Simulation summary

- Ba2MgH6 (Fm-3m), (111) surface, 13.8 Å film: rev-vdW-DF2 ionization potential (IP) 4.0 eV
- SrCaTi₂O₆(1 0 0) surface (I4̄2m), film thickness 5.4 Å: GGA-PBEsol ionization potential (IP) 5.7 eV
- RbAuTe(112̄0) surface (P6₃/mmc), film thickness 4.7 Å: GGA-PBEsol ionization potential (IP) 3.6 eV
- monoclinic aluminum niobate(1 1 0) surface, film thickness 3.6 Å: LDA ionization potential (IP) 7.6 eV
- AgMnBr₃(0 1 0) surface (C2/m), film thickness 12.2 Å: HISS ionization potential (IP) 8.0 eV
- W₂S₃Te (Cm), two-dimensional crystal, number of layers: 2: HISS (remark: doubtful) ionization potential (IP) 6.4 eV
- Cs₂OsCl₅Br(1 0 0) surface (I4mm), film thickness 3.6 Å: HSE ionization potential (IP) 6.1 eV
- LiCaSb(0 0 1) surface (Pnma), film thickness 12.3 Å: HSE ionization potential (IP) 3.0 eV